DFT results

formula  system  method  remark  initial-state O 1s binding-energy shift (relative to its element's mean in the defect-free film) [eV]  initial-state O 1s binding-energy shift (relative to the same atom without the defect) [eV]
InGaZnO4 in the amorphous phase  O atom (bonded to 2 In, 1 Ga and 1 Zn; 3.25 Å from the defect) at interstitial H (charge +1; as a hydroxyl; nearest metals Zn at 2.2 Å, Zn at 2.4 Å, Zn at 2.7 Å, In at 2.7 Å and In at 2.9 Å)  r2SCAN meta-GGA  not checked against measurements; a learned potential made the glass; without the cell's charged background, about 0.2 eV higher per unit of positive charge; with the core hole its sign may differ  -0.18  0.15